| crystal | space group | functional | formation energy [eV per atom] |
|---|---|---|---|
| monoclinic lanthanum hafnate | C2/m, no. 12 | r²SCAN | -3.8 |
| orthorhombic TaVNi8 | Pmmm, no. 47 | GGA-PBEsol | -0.1 |